DFT results

| compound | system | functional | defect formation energy of the +3 charge state for E_F at the valence band edge [eV] | defect formation energy of the +2 charge state for E_F at the valence band edge [eV] |
|---|---|---|---|---|
| rock-salt BaO | nitrogen substitutional on oxygen, defect formation energy minimized over growth conditions | r2SCAN with HSE06 band edges | -2.36 | -1.01 |